Calculated properties

| Compound | Case | Method | Result |
|---|---|---|---|
| homogeneous gas reaction SiH(CH$_{3}$)$_{3}$ + SiF$_{2}$ → CH$_{3}$Si(CH$_{3}$)$_{2}$SiHF$_{2}$ (bond insertion) | - | ωB97X-D3(BJ) | R_Si–H (reacting bond in reactant 1) 1.49 Å; Mayer bond order of the reacting Si-H bond in the first reactant 0.94; Hirshfeld charge of Si in the first reactant 0.36 e |
| transition state of the gas-phase oxidative addition Rh(C2H4)2(acac) + SiH2Cl2 → RhH(SiHCl2)(C2H4)2(acac) | singlet path; acac: acetylacetonate | ωB97X-D3(BJ) | d(Si–H) of the breaking bond 1.51 Å; Si–H Mayer BO (bond being broken) 0.72; incipient Rh–Si bond distance 2.69 Å; Mayer bond order of the incipient Rh···Si bond 0.32; incipient Rh–H bond distance 1.90 Å; Mayer bond order of the incipient Rh···H bond 0.24 |
| transition state of the gas-phase protolysis SiH(N(CH3)2)(NH2)2 + NH3 → Si(N(CH3)2)(NH2)3 + H2 | on the singlet potential energy surface | ωB97X-D3(BJ) | d(Si–H) of the breaking bond 1.92 Å; Si–H Mayer BO (bond being broken) 0.47; d(H–N) of the breaking bond 1.20 Å; H–N Mayer BO (bond being broken) 0.50; incipient Si–N bond distance 1.87 Å; Mayer bond order of the incipient Si···N bond 0.73 |
| first transition state in the aqueous oxidation of the Si-H bond of SiH2(GeH3)-H (a cluster model of SiGe) by H2O2 with HF | 3 further explicit waters, etchant at 1 mol/L, its parts already together, multistep oxidation; at this point: Si-O forms and 4 H transfers | B3LYP-D4/C-PCM | Si–H distance to the leaving group 1.486 Å; imaginary frequency magnitude 70 cm^-1; Si···O distance for the bond being formed 2.233 Å; angle between the incoming and leaving groups at the reaction center 75 ° |